First-principles data

According to DFT-r2SCAN, MgSi7C7 (P3m1) has a magnetic moment per atom of 0.00 μB/atom.
At the strained cells' stresses (r2SCAN) level, Cu2Ga2Se3S (C2) shows a longitudinal elastic modulus (AMSET input) of 118 GPa.